DFT results

Crystal, Space group, Method, Result
triclinic Al(SO4)(OH)·3H2O, "P-1, #2", r2SCAN+rVV10 shifted to the HSE06 gap, RI (long-wavelength limit) 1.53; ε∞ 2.34; real part of the complex refractive index at 589 nm 1.54; optical anisotropy Δn in the long-wavelength limit 0.006; double refraction for 589 nm light 0.007; Abbe number 93
rhombohedral hydrogen silsesquioxane, "R-3, #148", r2SCAN+rVV10 shifted to the HSE06 gap, RI (long-wavelength limit) 1.54; ε∞ 2.36; real part of the complex refractive index at 589 nm 1.55; optical anisotropy Δn in the long-wavelength limit 0.001; double refraction for 589 nm light 0.001; Abbe number 71
trigonal CsNaPaBr6, "P-31c, #163", r2SCAN+rVV10 shifted to the HSE06 gap, RI (long-wavelength limit) 1.64; ε∞ 2.68; real part of the complex refractive index at 589 nm 1.66; optical anisotropy Δn in the long-wavelength limit 0.000; double refraction for 589 nm light 0.000; Abbe number 39
triclinic NiCoO3, "P-1, #2", r2SCAN+U shifted to the HSE06 gap, "RI (long-wavelength limit) 2.98; ε∞ 8.90; real part of the complex refractive index at 589 nm 4.14; optical anisotropy Δn in the long-wavelength limit 0.343; double refraction for 589 nm light 1.217; E_onset (direct absorption, α = 1/μm) 2.09 eV"